Simulation summary

crystal  symmetry  functional  result
tetragonal Y2Rh5Ga2Bi  #127  DFT (r2SCAN)  field gradient Vzz (Bi) 8.35 ×10²¹ V/m²; field gradient's asymmetry (Bi) 0.00; quadrupole coupling size (Bi) 85.2 MHz; highest NQR line (Bi) 14.2 MHz
triclinic Tl3B3Se10  #2  DFT (r2SCAN)  mean electron mass 1.00 electron masses